Q: What does r2SCAN+SOC give for a neutral C interstitial (Cᵢ) in Ba₂Rh (P3̄m1, No. 164) (barium-rich, 36 atoms/cell) (remark: doubtful: it includes the strain energy of another functional's geometry)?
A: The formation energy is 0.11 eV.

Q: What does r2SCAN meta-GGA give for Sr₂Ni₂S₅O (Amm2, No. 38)?
A: The mean atomic volume is 18.7 Å³ per atom.

Q: What does r2SCAN meta-GGA give for a neutral Ge-on-Rh antisite in Y3RhGe3 (P-1) (28-atom cell)?
A: The average displacement of first-nearest-neighbor atoms away from the defect site is 0.015 Å and the maximum host-atom displacement is 0.352 Å.

Task: estimate the r2SCAN meta-GGA result for a neutral S vacancy (4-fold site) in MgMnBi2S4Cl2 (C2/m) (30-atom cell) (remark: not the ground state).
Answer: net spin magnetization integrated over the cell 15 μ_B and largest on-site spin moment 4.432 μ_B

Task: estimate the HSE06 hybrid DFT result for the (100) surface plane of Ta₂NbAl₂ (P4/mbm, No. 127) (13.9 Å thick film).
Answer: work function 4.33 eV

Q: What does r2SCAN+SOC give for Zr₄GeSi (P4/mcc, No. 124) (remark: doubtful: it includes the strain energy of another functional's geometry)?
A: The formation energy is -0.83 eV per atom.

Task: estimate the DFT-LDA result for neutral Al on the Ga site (Al_{Ga}) in Co₃GaAl₃ (R3̄m, No. 166) (calculated in a cell of 28 atoms).
Answer: average DOS within approximately ±0.4 eV of the Fermi level 0.552 states/eV per atom, spin polarisation near the Fermi level 5.60 %, net spin magnetization integrated over the cell 2.616 μ_B and largest on-site spin moment 0.230 μ_B

Q: What does DFT (PBEsol) give for LaZnPO (R3̄m, No. 166)?
A: The unit cell dimension a is 3.997 Å and the unit cell dimension c is 31.11 Å.

Q: What does r2SCAN meta-GGA give for a neutral vacant C site (Va_{C}) (site 3 of 6) in Ta₃Nb₂TiC₆ (P1, No. 1) (calculated in a cell of 24 atoms)?
A: The average displacement of first-nearest-neighbor atoms away from the defect site is 0.056 Å and the maximum host-atom displacement is 0.069 Å.

Task: estimate the r2SCAN meta-GGA result for the (110) surface plane of ErTl (Pm3̄m, No. 221) (5.3 Å thick film).
Answer: spin polarisation near the Fermi level -67.34 % and largest on-site spin moment 2.827 μ_B

Task: estimate the r2SCAN+SOC result for neutral Nb on the Ta site (Nb_{Ta}) in TaNb₃C₂ (Pmn2₁, No. 31) (calculated in a cell of 24 atoms).
Answer: average DOS within approximately ±0.4 eV of the Fermi level 0.327 states/eV per atom

Task: estimate the AM05 result for a neutral Y-on-Li antisite in Cs2LiYI6 (Fm-3m) (40-atom cell, from the pure elements) (remark: doubtful: it includes the strain energy of another functional's geometry).
Answer: formation energy 1.80 eV

Task: estimate the r2SCAN meta-GGA result for MgCd3Te4 (Pm).
Answer: unit cell dimension a 7.561 Å, lattice constant b 4.625 Å and unit cell dimension c 7.986 Å

Q: What does r2SCAN meta-GGA give for substitutional Li on the Na site (Li_{Na}) in NaBa₃BiO₆ (R3̄c, No. 167) (1 out of 4)?
A: The unit cell dimension a is 10.44 Å, the unit cell dimension c is 12.04 Å, the average distance from the impurity site to the 6 nearest atoms is 2.417 Å and the atomic volume change ΔΩ/Ω0 is -0.592 %.

Q: What does v2-sregTM give for the (110) surface plane of Ti₂TaIr (P4/mmm, No. 123) (8.7 Å thick film)?
A: The average DOS within approximately ±0.2 eV of the Fermi level is 0.910 states/eV per atom.

Q: What does r2SCAN meta-GGA give for substitutional Mg on the Nb site (Mg_{Nb}) in C15 NbCo₂ (1 out of 8) (remark: doubtful: the cells may be in different spin or electronic states, so their differences needn't come from the stated change)?
A: The ΔE_sub is -1.84 eV.

Task: estimate the mBEEF result for MgGd₃O (R3̄m, No. 166).
Answer: average DOS within approximately ±0.4 eV of the Fermi level 0.785 states/eV per atom and largest on-site spin moment 7.076 μ_B

Q: What does DFT (PBEsol) give for the (110) surface plane of tetragonal germanium phosphide (7.5 Å thick film)?
A: The work function is 4.63 eV.

Q: What does rev-vdW-DF2 give for substitutional Fe on the Pt site (Fe_{Pt}) in Hf₂PtGe₂ (C2/m, No. 12) (25% Fe substitution)?
A: The average DOS within approximately ±0.4 eV of the Fermi level is 0.479 states/eV per atom.

Task: estimate the DFT (PBEsol) result for the (101) surface plane of KGaPo₂ (I4/mcm, No. 140) (5.5 Å thick film).
Answer: ionization potential (IP) 4.24 eV

Task: estimate the HSE06 hybrid DFT result for Ir₇In (Fm3̄m, No. 225).
Answer: average DOS within approximately ±0.4 eV of the Fermi level 0.538 states/eV per atom

Q: What does DFT (PBEsol) give for a substitutional Co atom (Co_{Al}) in hexagonal close-packed aluminum (1 out of 36) (remark: doubtful)?
A: The average DOS within approximately ±0.4 eV of the Fermi level is 0.407 states/eV per atom.

Q: What does mTASK give for the (10-10) surface of TiCu2 (P6/mmm) (3.6 Å film)?
A: The average DOS within approximately ±0.2 eV of the Fermi level is 1.198 states/eV per atom.

Q: What does HSE06 hybrid DFT give for Pd₂Ag₅ (C2/c, No. 15)?
A: The calculated band gap is 0.00 eV.